DFT results

With optB86b-vdW, we obtain for GeTi2SiSb2 (space group P-4m2, #115) a formation energy of -0.5 eV per atom.

With OFR2, we obtain for AuInSb (space group P4/nmm, #129) a formation energy of -0.1 eV per atom.

With DFT (PBEsol), we obtain for YTlSe2 (space group P63/mmc) a formation energy of -1.4 eV per atom.

Calculations on KNaMg2As2 (space group P4mm) with PET-OMat-S (machine-learned potential) yield a formation energy of -0.6 eV per atom.